When an O atom (bonded to 4 In at 2.15 to 2.22 Å) in amorphous In-Zn oxide (In:Zn = 5:1) (defect-free, quenched sample 7) is calculated with r2SCAN with semicore states (remark: such values missed their lab check; a learned potential made the glass; the sign means little, as η is near 1), the quadrupole coupling C_Q of ¹⁷O is 1.19 MHz.
We ran LAK on r2SCAN geometries on an O atom (bonded to 3 In; 3.31 Å from the defect) at interstitial H (charge -1; as a hydroxyl; nearest metals Zn at 2.4 Å, In at 2.5 Å, Zn at 2.6 Å, In at 2.8 Å and In at 3.1 Å) in amorphous In-Zn oxide (In:Zn = 2:1) (remark: such values missed their lab check; a learned potential made the glass; metals trap two of the electrons, and in HSE06 such forms are almost never as stable as charge +1; includes a lasting rearrangement of the glass) and found that its quadrupole coupling C_Q of ¹⁷O is 3.90 MHz.
We ran r2SCAN+rVV10 on an isolated cobalt adatom on the (111) surface of gold subjected to 3% tensile biaxial strain and found that its distance to the nearest Au atom (at the easiest hop's saddle) is 2.45 Å, its height above the clean surface's outermost atom (at the easiest hop's saddle) is 1.58 Å, its Bader charge (at the easiest hop's saddle) is 0.50 e and its magnitude of its Hirshfeld spin moment (at the easiest hop's saddle) is 2.18 μB.
We ran r2SCAN on r2SCAN+rVV10 geometries on a free-standing (010) slab of antipolar orthorhombic (Pbca) ZrO$_{2}$ with 6 cation layers (top and bottom surfaces each with 2 H$_{2}$O added per 51 Å², Miller indices of the 10.1 × 5.3 × 5.1 Å cell) (remark: the same calculation in r2SCAN+rVV10 missed its lab check; the bare film is only metastable) and found that its energy change from the bare film (per H2O taken up, negative if favorable) is -2.103 eV.